Calculated properties

Mg2TeSe (Cm, monoclinic), (010) slab, Mg2TeSe termination above Mg2TeSe
functional: r2SCAN+rVV10
surface relaxation Δz of the outer Se atoms (relative to the slab center, outward positive): 0.00 Å
surface relaxation Δz of the outer Te atoms (relative to the slab center, outward positive): 0.32 Å

CdGa2SnAs4 (I-42m, tetragonal), (101) slab, a half layer of Cd termination above As
functional: r2SCAN+rVV10
surface relaxation Δz of the outer Cd atoms (relative to the slab center, outward positive): -0.73 Å

alpha-ZnP2O6, (110) slab, O termination above ZnO
functional: DFT (r2SCAN)
surface relaxation Δz of the outer O atoms (relative to the slab center, outward positive): 0.09 Å

PdSeO3 (P21/m, monoclinic), (100) slab, Se termination above 3 O
functional: r2SCAN+rVV10
surface relaxation Δz of the outer Se atoms (relative to the slab center, outward positive): 0.32 Å

ErBi2O4Cl (P4/mmm), (102) surface, ending in O over O and Bi
functional: DFT (r2SCAN)
surface relaxation Δz of the outer O atoms (relative to the slab center, outward positive): -0.24 Å

ZrSeS2 (P21/m, monoclinic), (102) slab, a half layer of S termination above Se, a half layer of S and Zr
functional: r2SCAN+rVV10
surface relaxation Δz of the outer S atoms (relative to the slab center, outward positive): 0.02 Å

Ca4GeSe5 (I4), (130) surface, ending in Ca4GeSe5 over Ca4GeSe5
functional: r2SCAN+rVV10
surface relaxation Δz of the outer Se atoms (relative to the slab center, outward positive): 0.02 Å
surface relaxation Δz of the outer Ca atoms (relative to the slab center, outward positive): -0.08 Å
surface relaxation Δz of the outer Ge atoms (relative to the slab center, outward positive): -0.20 Å

HfTi2N2 (Immm, orthorhombic), (103) slab, Ti termination above HfN2
functional: DFT (r2SCAN)
surface relaxation Δz of the outer Ti atoms (relative to the slab center, outward positive): -0.14 Å

KNaMoO2F4 (P4/nmm, tetragonal), (001) slab, O termination above Na
functional: DFT (r2SCAN)
surface relaxation Δz of the outer O atoms (relative to the slab center, outward positive): 0.01 Å

GaRuF6 (R-3, rhombohedral), (10-14) slab, F termination above F and GaRuF2
functional: DFT (r2SCAN)
surface relaxation Δz of the outer F atoms (relative to the slab center, outward positive): 0.26 Å

Li3SrMnN3 (R-3, rhombohedral), (10-11) slab, Li termination above N
functional: DFT (r2SCAN)
surface relaxation Δz of the outer Li atoms (relative to the slab center, outward positive): -0.09 Å

CsCd4As3 (P4/mmm, tetragonal), (102) slab, Cd termination above Cd and As
functional: r2SCAN+rVV10
surface relaxation Δz of the outer Cd atoms (relative to the slab center, outward positive): -0.64 Å

LaRhAsN (P4/nmm, tetragonal), (100) slab, LaRhAsN termination above LaRhAsN
functional: DFT (r2SCAN)
surface relaxation Δz of the outer La atoms (relative to the slab center, outward positive): -0.26 Å
surface relaxation Δz of the outer Rh atoms (relative to the slab center, outward positive): -0.08 Å
surface relaxation Δz of the outer As atoms (relative to the slab center, outward positive): 0.17 Å
surface relaxation Δz of the outer N atoms (relative to the slab center, outward positive): -0.36 Å

Ti2CrPt (P4/mmm, tetragonal), (100) slab, a half layer of Ti termination above CrPt
functional: DFT (r2SCAN)
surface relaxation Δz of the outer Ti atoms (relative to the slab center, outward positive): -0.13 Å

B2 AgF, (210) slab, a half layer of F termination above Ag
functional: DFT (r2SCAN)
surface relaxation Δz of the outer F atoms (relative to the slab center, outward positive): 0.05 Å

Er6CoBr10 (P-1), (001) surface, ending in Br over Br and Br
functional: r2SCAN+rVV10
surface relaxation Δz of the outer Br atoms (relative to the slab center, outward positive): -0.04 Å

Pt3Al (Pm-3m, cubic), (110) slab, a half layer of PtAl termination above 2 Pt
functional: DFT (r2SCAN)
surface relaxation Δz of the outer Al atoms (relative to the slab center, outward positive): -0.34 Å
surface relaxation Δz of the outer Pt atoms (relative to the slab center, outward positive): -0.50 Å

ScHf2Zr3N6 (C2/m), (001) surface, ending in half a plane of Zr over 3 N
functional: DFT (r2SCAN)
surface relaxation Δz of the outer Zr atoms (relative to the slab center, outward positive): -0.22 Å

RuMo2S4 (P-1), (100) surface, ending in S over MoS
functional: DFT (r2SCAN)
surface relaxation Δz of the outer S atoms (relative to the slab center, outward positive): 0.04 Å

CuGaAl4Se8 (P-42m, tetragonal), (103) slab, a half layer of CuGa termination above 2 Se
functional: DFT (r2SCAN)
surface relaxation Δz of the outer Cu atoms (relative to the slab center, outward positive): -0.99 Å
surface relaxation Δz of the outer Ga atoms (relative to the slab center, outward positive): -0.16 Å

BiNbO4 (P-1), (011) surface, ending in O over O, O and Nb
functional: DFT (r2SCAN)
surface relaxation Δz of the outer O atoms (relative to the slab center, outward positive): 0.47 Å

CaScO(AsO4) (C2/c, monoclinic), (110) slab, O termination above CaOAs
functional: DFT (r2SCAN)
surface relaxation Δz of the outer O atoms (relative to the slab center, outward positive): -0.43 Å

6H-ZnSe (P63mc), (10-10) surface, ending in ZnSe over ZnSe
functional: DFT (r2SCAN)
surface relaxation Δz of the outer Se atoms (relative to the slab center, outward positive): 0.23 Å

Zn2V2O7 (P-1, triclinic), (001) slab, O termination above O and Zn
functional: DFT (r2SCAN)
surface relaxation Δz of the outer O atoms (relative to the slab center, outward positive): -0.12 Å

YV2Al20 (Fd-3m, cubic), (110) slab, a half layer of VAl termination above 2 Al
functional: DFT (r2SCAN)
surface relaxation Δz of the outer V atoms (relative to the slab center, outward positive): -0.14 Å
surface relaxation Δz of the outer Al atoms (relative to the slab center, outward positive): -0.31 Å

skippenite (Bi2TeSe2) (R-3m), (01-111) surface, ending in Se over Bi and Te
functional: r2SCAN+rVV10
surface relaxation Δz of the outer Se atoms (relative to the slab center, outward positive): -0.11 Å

cristobalite-like GeSe2 (I-42d, tetragonal), (110) slab, a half layer of GeSe2 termination above GeSe2
functional: r2SCAN+rVV10
surface relaxation Δz of the outer Se atoms (relative to the slab center, outward positive): -0.53 Å
surface relaxation Δz of the outer Ge atoms (relative to the slab center, outward positive): -2.21 Å

Y2Ru2In (Immm, orthorhombic), (001) slab, Y termination above Ru2In
functional: DFT (r2SCAN)
surface relaxation Δz of the outer Y atoms (relative to the slab center, outward positive): -0.18 Å

ZrNi4Zn (F-43m, cubic), (100) slab, a half layer of Zn termination above 2 Ni
functional: DFT (r2SCAN)
surface relaxation Δz of the outer Zn atoms (relative to the slab center, outward positive): -0.24 Å

Sc3Se2S (Immm, orthorhombic), (010) slab, Sc3Se2S termination above Sc3Se2S
functional: DFT (r2SCAN)
surface relaxation Δz of the outer S atoms (relative to the slab center, outward positive): 0.13 Å
surface relaxation Δz of the outer Se atoms (relative to the slab center, outward positive): 0.27 Å

LaCrO3 (R-3c, rhombohedral), (10-11) slab, a half layer of LaO termination above O
functional: r2SCAN+U
surface relaxation Δz of the outer O atoms (relative to the slab center, outward positive): -0.23 Å
surface relaxation Δz of the outer La atoms (relative to the slab center, outward positive): -0.02 Å

MgO (Fm-3m), (110) surface, ending in half a plane of MgO over MgO
functional: DFT (r2SCAN)
surface relaxation Δz of the outer Mg atoms (relative to the slab center, outward positive): -0.17 Å
surface relaxation Δz of the outer O atoms (relative to the slab center, outward positive): -0.07 Å